{"compound": "rhombohedral HfScN2", "space_group": "R-3m", "method": "r2SCAN meta-GGA", "calculated density [g/cm³]": 9.10, "cohesive energy per atom [eV/atom]": 7.10, "DOS(EF) [per eV per atom]": 0.22}
{"compound": "rhombohedral Mg4Se3S", "space_group": "R3m", "method": "r2SCAN+rVV10", "calculated density [g/cm³]": 3.03, "energy relative to the most stable decomposition products [meV/atom]": 36, "cohesive energy per atom [eV/atom]": 3.79}
{"compound": "monoclinic Sc5AgS8", "space_group": "C2/m", "method": "r2SCAN meta-GGA", "calculated density [g/cm³]": 3.37, "energy relative to the most stable decomposition products [meV/atom]": 50, "cohesive energy per atom [eV/atom]": 5.26}
{"compound": "orthorhombic Sc2Ge", "space_group": "Pnma", "method": "r2SCAN+rVV10", "calculated density [g/cm³]": 4.51, "energy relative to the most stable decomposition products [meV/atom]": 79, "cohesive energy per atom [eV/atom]": 4.92, "DOS(EF) [per eV per atom]": 0.44}
{"compound": "CaFeP2O7", "space_group": "P-1", "method": "r2SCAN+U", "calculated density [g/cm³]": 3.53, "energy relative to the most stable decomposition products [meV/atom]": -2}
{"compound": "orthorhombic AlRbSiO4", "space_group": "Pna2_1", "method": "r2SCAN meta-GGA", "calculated density [g/cm³]": 3.16, "energy relative to the most stable decomposition products [meV/atom]": -49, "cohesive energy per atom [eV/atom]": 5.93, "experimental value": "density 3.14 g/cm³"}
{"compound": "monoclinic Cd3Li2O4", "space_group": "C2/m", "method": "r2SCAN meta-GGA", "calculated density [g/cm³]": 6.21, "energy relative to the most stable decomposition products [meV/atom]": 38, "cohesive energy per atom [eV/atom]": 3.43}
{"compound": "tetragonal Be7ZnMg8Te16", "space_group": "I-4", "method": "HSEsol", "calculated density [g/cm³]": 4.49, "energy relative to the most stable decomposition products [meV/atom]": 36}
{"compound": "TbMnO4", "space_group": "I41/amd", "method": "r2SCAN+U", "calculated density [g/cm³]": 5.83, "energy relative to the most stable decomposition products [meV/atom]": 118}
{"compound": "cubic Ti15CrN16", "space_group": "Im-3m", "method": "r2SCAN meta-GGA", "calculated density [g/cm³]": 5.46, "energy relative to the most stable decomposition products [meV/atom]": 10, "cohesive energy per atom [eV/atom]": 6.56, "DOS(EF) [per eV per atom]": 0.36}
{"compound": "TiZnGa2", "space_group": "P4/mmm", "method": "r2SCAN meta-GGA", "calculated density [g/cm³]": 7.07, "energy relative to the most stable decomposition products [meV/atom]": -8, "cohesive energy per atom [eV/atom]": 3.37, "DOS(EF) [per eV per atom]": 0.26}
{"compound": "La4Ni2Ru", "space_group": "I-42d", "method": "r2SCAN+rVV10", "calculated density [g/cm³]": 7.45, "energy relative to the most stable decomposition products [meV/atom]": 45, "cohesive energy per atom [eV/atom]": 5.00, "DOS(EF) [per eV per atom]": 0.29}
{"compound": "rhombohedral CrSc3O6", "space_group": "R-3", "method": "r2SCAN meta-GGA", "calculated density [g/cm³]": 4.14, "energy relative to the most stable decomposition products [meV/atom]": -6, "cohesive energy per atom [eV/atom]": 6.76}
{"compound": "rhombohedral AlAsO3 (aluminium arsenite)", "space_group": "R-3", "method": "r2SCAN+rVV10", "calculated density [g/cm³]": 4.04, "energy relative to the most stable decomposition products [meV/atom]": 0, "cohesive energy per atom [eV/atom]": 5.39}
{"compound": "zinc-blende strontia", "method": "r2SCAN+U", "calculated density [g/cm³]": 3.95, "experimental value": "SrO (cubic, Fm-3m): density 4.99 g/cm³ (single crystal, 300 K)"}
{"compound": "rhombohedral AuHf4C2N", "space_group": "R-3m", "method": "DFT (PBEsol)", "calculated density [g/cm³]": 14.16, "energy relative to the most stable decomposition products [meV/atom]": 35, "DOS(EF) [per eV per atom]": 0.43}